Al5 Fe10 Ga1 [I422]
functional: r²SCAN
elongation of the equilibrium shape: 1
flatness of the equilibrium shape: 1.03
mean surface energy of the equilibrium shape: 1.80 J/m²
formation energy of a 5 nm particle: 0.091 eV per atom
sphericity of the equilibrium shape: 0.97

Ag6 Ba5 C32 [C2/m]
functional: r2SCAN+rVV10
elongation of the equilibrium shape: 1.04
flatness of the equilibrium shape: 8.32
share of the equilibrium shape on its main form of face: 82 %
mean surface energy of the equilibrium shape: 0.57 J/m²

Sb1 Sc2 Se1 [Fd-3m]
functional: r²SCAN
elongation of the equilibrium shape: 1
flatness of the equilibrium shape: 1
share of the equilibrium shape on its main form of face: 100 %
mean surface energy of the equilibrium shape: 0.49 J/m²
formation energy of a 5 nm particle: -1.354 eV per atom

Cu3 Se4 Si1 [I-42m]
functional: r2SCAN+rVV10
elongation of the equilibrium shape: 1.02
flatness of the equilibrium shape: 1
share of the equilibrium shape on its main form of face: 35 %
mean surface energy of the equilibrium shape: 0.63 J/m²
formation energy of a 5 nm particle: -0.249 eV per atom
sphericity of the equilibrium shape: 0.96

Cs1 F2 O10 Rb1 Ta4 [I-4m2]
functional: r²SCAN
remark: with most of the surface rearranged
elongation of the equilibrium shape: 1.03

beta-MoSi2 [P6222]
functional: r2SCAN+rVV10
elongation of the equilibrium shape: 1
flatness of the equilibrium shape: 1
share of the equilibrium shape on its main form of face: 46 %
mean surface energy of the equilibrium shape: 2.41 J/m²
formation energy of a 5 nm particle: -0.219 eV per atom
sphericity of the equilibrium shape: 0.97

quartz-type GeO2
functional: r²SCAN
remark: with most of the surface rearranged
elongation of the equilibrium shape: 1
share of the equilibrium shape on its main form of face: 36 %
mean surface energy of the equilibrium shape: 1.10 J/m²

Ge1 Ni4 O6 [P-3m1]
functional: r2SCAN+U
elongation of the equilibrium shape: 1
flatness of the equilibrium shape: 1.01
mean surface energy of the equilibrium shape: 1.32 J/m²
formation energy of a 5 nm particle: -1.337 eV per atom

Bi8 Cs1 Nb16 Ta28 [Amm2]
functional: r²SCAN
elongation of the equilibrium shape: 1
flatness of the equilibrium shape: 12.70
share of the equilibrium shape on its main form of face: 88 %
mean surface energy of the equilibrium shape: 0.33 J/m²
sphericity of the equilibrium shape: 0.38

Ca3 Ni1 P2 [Pnma]
functional: r2SCAN+rVV10
elongation of the equilibrium shape: 1.22
flatness of the equilibrium shape: 1.11
share of the equilibrium shape on its main form of face: 52 %
mean surface energy of the equilibrium shape: 0.88 J/m²
formation energy of a 5 nm particle: -0.927 eV per atom
sphericity of the equilibrium shape: 0.90

La4FeIr5 [Pmna]
functional: r²SCAN
elongation of the equilibrium shape: 1.01
flatness of the equilibrium shape: 1.16
share of the equilibrium shape on its main form of face: 17 %
mean surface energy of the equilibrium shape: 1.29 J/m²
formation energy of a 5 nm particle: -0.434 eV per atom
sphericity of the equilibrium shape: 0.97

Ni21 Pt5 Ta5 Te10 [I4]
functional: r²SCAN
elongation of the equilibrium shape: 1
flatness of the equilibrium shape: 8.55
share of the equilibrium shape on its main form of face: 82 %
mean surface energy of the equilibrium shape: 0.30 J/m²
sphericity of the equilibrium shape: 0.48

As2 Co1 Zr3 [Pnma]
functional: r²SCAN
elongation of the equilibrium shape: 1.03
flatness of the equilibrium shape: 1.05
mean surface energy of the equilibrium shape: 1.61 J/m²
formation energy of a 5 nm particle: -0.744 eV per atom
sphericity of the equilibrium shape: 0.94

Zr3NiP2 [Pnma]
functional: r²SCAN
elongation of the equilibrium shape: 1.04
flatness of the equilibrium shape: 1.07
share of the equilibrium shape on its main form of face: 33 %
mean surface energy of the equilibrium shape: 1.82 J/m²
formation energy of a 5 nm particle: -0.999 eV per atom
sphericity of the equilibrium shape: 0.94

KS9 [C2/c]
functional: r2SCAN+rVV10
elongation of the equilibrium shape: 1.37
flatness of the equilibrium shape: 1
share of the equilibrium shape on its main form of face: 28 %
mean surface energy of the equilibrium shape: 0.17 J/m²
formation energy of a 5 nm particle: -0.185 eV per atom
sphericity of the equilibrium shape: 0.88

Cs2 H52 Mg25 [I-42m]
functional: r2SCAN+rVV10
elongation of the equilibrium shape: 1
flatness of the equilibrium shape: 2.15
share of the equilibrium shape on its main form of face: 52 %
mean surface energy of the equilibrium shape: 0.43 J/m²
formation energy of a 5 nm particle: -0.222 eV per atom
sphericity of the equilibrium shape: 0.79

Ge7 Hf6 Se7 [P4/nmm]
functional: r2SCAN+rVV10
elongation of the equilibrium shape: 1
flatness of the equilibrium shape: 4.08
share of the equilibrium shape on its main form of face: 67 %
mean surface energy of the equilibrium shape: 0.59 J/m²
formation energy of a 5 nm particle: -0.851 eV per atom
sphericity of the equilibrium shape: 0.67

Bi1 Ga1 O3 [Pcca]
functional: r²SCAN
elongation of the equilibrium shape: 1.1
flatness of the equilibrium shape: 1.03
share of the equilibrium shape on its main form of face: 26 %
mean surface energy of the equilibrium shape: 0.65 J/m²
formation energy of a 5 nm particle: -1.610 eV per atom
sphericity of the equilibrium shape: 0.89

Ba2OsO6 [C2/m]
functional: r²SCAN
elongation of the equilibrium shape: 1.2
flatness of the equilibrium shape: 1.02
share of the equilibrium shape on its main form of face: 39 %
mean surface energy of the equilibrium shape: 0.31 J/m²
formation energy of a 5 nm particle: -2.041 eV per atom
sphericity of the equilibrium shape: 0.89

N4 Sc3 Ta1 [Cmmm]
functional: r²SCAN
elongation of the equilibrium shape: 1.04
flatness of the equilibrium shape: 1.01
mean surface energy of the equilibrium shape: 1.50 J/m²
formation energy of a 5 nm particle: -1.843 eV per atom
sphericity of the equilibrium shape: 0.81

Hg4 S1 Se1 Te2 [I-42m]
functional: r2SCAN+rVV10
elongation of the equilibrium shape: 1
flatness of the equilibrium shape: 1.19
share of the equilibrium shape on its main form of face: 56 %
mean surface energy of the equilibrium shape: 0.26 J/m²
formation energy of a 5 nm particle: -0.101 eV per atom
sphericity of the equilibrium shape: 0.92

Bi16 Te23 [R3m]
functional: r2SCAN+rVV10
elongation of the equilibrium shape: 1

In4 Sb3 Te1 [P3m1]
functional: r2SCAN+rVV10
elongation of the equilibrium shape: 1
formation energy of a 5 nm particle: -0.100 eV per atom

Nb2 Te1 [P4/nmm]
functional: r2SCAN+D4
elongation of the equilibrium shape: 1
flatness of the equilibrium shape: 5.28
share of the equilibrium shape on its main form of face: 73 %
mean surface energy of the equilibrium shape: 0.45 J/m²
formation energy of a 5 nm particle: -0.228 eV per atom
sphericity of the equilibrium shape: 0.61

Cs2 Mg1 S3 [P21/c]
functional: r2SCAN+rVV10
elongation of the equilibrium shape: 1.38
flatness of the equilibrium shape: 1.06
share of the equilibrium shape on its main form of face: 29 %
mean surface energy of the equilibrium shape: 0.34 J/m²
formation energy of a 5 nm particle: -1.218 eV per atom
sphericity of the equilibrium shape: 0.92

AlV2O4 [Fd-3m]
functional: r²SCAN
elongation of the equilibrium shape: 1.02
flatness of the equilibrium shape: 1
mean surface energy of the equilibrium shape: 1.96 J/m²
formation energy of a 5 nm particle: -2.676 eV per atom
sphericity of the equilibrium shape: 0.96

K13 S40 Sc24 [Cm]
functional: r2SCAN+rVV10
elongation of the equilibrium shape: 1.04
flatness of the equilibrium shape: 1
share of the equilibrium shape on its main form of face: 42 %
mean surface energy of the equilibrium shape: 0.60 J/m²
formation energy of a 5 nm particle: -1.976 eV per atom
sphericity of the equilibrium shape: 0.85

In3 Si23 [Pm-3n]
functional: r²SCAN
remark: with most of the surface rearranged
elongation of the equilibrium shape: 1
flatness of the equilibrium shape: 1
mean surface energy of the equilibrium shape: 0.91 J/m²
formation energy of a 5 nm particle: 0.270 eV per atom
sphericity of the equilibrium shape: 0.97

FeSi-type RuSi [P213]
functional: r2SCAN+rVV10
elongation of the equilibrium shape: 1
flatness of the equilibrium shape: 1
mean surface energy of the equilibrium shape: 2.67 J/m²
formation energy of a 5 nm particle: -0.397 eV per atom

Cu2CdSnSe3S [Cm]
functional: r2SCAN+rVV10
elongation of the equilibrium shape: 1
flatness of the equilibrium shape: 1.38
share of the equilibrium shape on its main form of face: 24 %
mean surface energy of the equilibrium shape: 0.55 J/m²
formation energy of a 5 nm particle: -0.354 eV per atom
sphericity of the equilibrium shape: 0.93

Gd2 Ge1 O5 [P21/c]
functional: r2SCAN+rVV10
elongation of the equilibrium shape: 1.42
flatness of the equilibrium shape: 1.17
share of the equilibrium shape on its main form of face: 31 %
mean surface energy of the equilibrium shape: 1.05 J/m²
formation energy of a 5 nm particle: -3.033 eV per atom
sphericity of the equilibrium shape: 0.87

Ce12 Cs1 O24 [P-3m1]
functional: r²SCAN
elongation of the equilibrium shape: 1
flatness of the equilibrium shape: 2.29
share of the equilibrium shape on its main form of face: 54 %
mean surface energy of the equilibrium shape: 0.59 J/m²
formation energy of a 5 nm particle: -3.543 eV per atom
sphericity of the equilibrium shape: 0.76